Simulation summary

Formula; Space group; System; observed; Functional; Result
Sn₃Hf₂S₁₀; P-3m1, No. 164; shear strain of +5.4% between the [11-20] and [0001] directions; -; DD-r2SCANH+SOC; computed energy gap 2.15 eV
Pt₃Ni₄Co₂; C2/m, No. 12; -; -; PBEsol; formation energy 0.00 eV atom⁻¹
Au₆Rb₂Se₃S; Cm, No. 8; -; -; optPBE-vdW; computed energy gap 1.76 eV
wurtzite ZnS; P6₃mc, No. 186; -1.2% uniaxial deformation along [11-20]; unstrained ZnS (phase not stated): refractive index 2.37 (single value); HSE06+BSE; BSE refractive index at 589 nm 2.601